Simulation summary

At the r2SCAN level, CdPd$_{6}$Sb (P4/mmm, #123) (with the lattice vectors of Pd$_{6}$InSb) shows a mean distance to the nearest neighbour of 2.821 Å and a mean distance from the Cd site to its 12 nearest neighbours of 2.843 Å. At the PBEsol level, CrCs$_{4}$GeBr$_{12}$ (R$\bar{3}$m, #166) (uniaxial [0001] strain of +3%, laterally clamped) shows a mean distance to the nearest neighbour of 2.757 Å, a shortest distance from Cr to its first shell of neighbours of 2.456 Å and a longest distance from Cr to its first shell of neighbours of 2.456 Å. At the r2SCAN level, Sn5STe4 (C2/m) (on the lattice of Ge5STe4) shows a mean distance to the nearest neighbour of 2.860 Å and a mean distance from the Sn site to its 6 nearest neighbours of 2.935 Å. According to r2SCAN, Ta$_{3}$YO$_{9}$ (Pnma, #62) (with the lattice vectors of LaTa$_{3}$O$_{9}$) has a mean distance to the nearest neighbour of 2.004 Å and a mean distance from the Y site to its 9 nearest neighbours of 2.498 Å. According to rev-vdW-DF2, MnN2Se2 (C2/m) (spins up-up-down) has a mean distance to the nearest neighbour of 1.918 Å. According to r2SCAN, GeSb (germanium antimonide) (Pmna, #53) (with the lattice vectors of SnSb) has a mean distance to the nearest neighbour of 2.778 Å and a mean distance from the Ge site to its 6 nearest neighbours of 2.897 Å. According to r2SCAN, In3Ga4Sb4As3 (R3m) (+3.6% biaxial strain in the (0001) plane, other dimensions held) has a mean distance to the nearest neighbour of 2.648 Å, a shortest distance from In to its first shell of neighbours of 2.662 Å and a longest distance from In to its first shell of neighbours of 2.867 Å. At the r2SCAN level, CoPt (R$\bar{3}$m, #166) (with the lattice vectors of PtRu) shows a mean distance to the nearest neighbour of 2.729 Å and a mean distance from the Co site to its 12 nearest neighbours of 2.732 Å. At the PBEsol level, LiB (lithium monoboride) (P6$_{3}$/mmc, #194) (with the lattice vectors of RhB) shows a mean distance to the nearest neighbour of 2.117 Å and a mean distance from the Li site to its 6 nearest neighbours of 2.191 Å. According to r2SCAN, AlCu$_{2}$ (I4/mmm, #139) (with the lattice vectors of Ni$_{2}$Al) has a mean distance to the nearest neighbour of 2.440 Å and a mean distance from the Cu site to its 8 nearest neighbours of 2.443 Å. At the r2SCAN level, Hg$_{2}$PbSTe$_{2}$ (Imm2, #44) (with the lattice vectors of PbCd$_{2}$STe$_{2}$) shows a mean distance to the nearest neighbour of 2.765 Å and a mean distance from the Hg site to its 4 nearest neighbours of 2.784 Å. According to HSE06, ordered W$_{0.5}$Mo$_{0.5}$O$_{3}$ (R3m, #160) (under biaxial strain of -1.5% in the (0001) plane, other dimensions fixed) has a mean distance to the nearest neighbour of 1.761 Å, a shortest distance from Mo to its first shell of neighbours of 1.751 Å and a longest distance from Mo to its first shell of neighbours of 1.751 Å. At the r2SCAN level, NiVSi (Pnma, #62) (uniaxial [001] strain of +2.4%, laterally clamped) shows a mean distance to the nearest neighbour of 2.352 Å, a shortest distance from Si to its first shell of neighbours of 2.270 Å and a longest distance from Si to its first shell of neighbours of 2.566 Å. According to r2SCAN, Hg$_{5}$MgSe$_{6}$ (R32, #155) (with the lattice vectors of MgPb$_{5}$Se$_{6}$) has a mean distance to the nearest neighbour of 2.807 Å and a mean distance from the Hg site to its 5 nearest neighbours of 3.000 Å. According to r2SCAN, Sc5SiSe4S (C2/m) (-3% biaxial strain in the (001) plane, other dimensions held) has a mean distance to the nearest neighbour of 2.599 Å, a shortest distance from Si to its first shell of neighbours of 2.610 Å and a longest distance from Si to its first shell of neighbours of 2.643 Å. According to r2SCAN+rVV10, ScBN$_{2}$ (Pmma, #51) (with the lattice vectors of AlBN$_{2}$) has a mean distance to the nearest neighbour of 1.498 Å and a mean distance from the Sc site to its 3 nearest neighbours of 1.837 Å.